Computed values

Sc2GeSb2Te7 (P-3m1), point defect Br_Te (next to 3 Sc), 1-in-21 replacement by rVV10 -> substitution energy -0.64 eV
NiRuMoW (Pmm2), point defect Fe_Mo, 1-in-8 replacement by GGA-PBEsol -> substitution energy 0.12 eV
AlGa2InSb4 (P-42m), point defect Sn_Ga, 1-in-8 replacement by GGA-PBEsol (remark: doubtful) -> substitution energy 0.76 eV
ZrScS (P4/nmm), point defect Mo_Sc, 1-in-8 replacement by PET-OMat-S (machine-learned potential) -> substitution energy 3.03 eV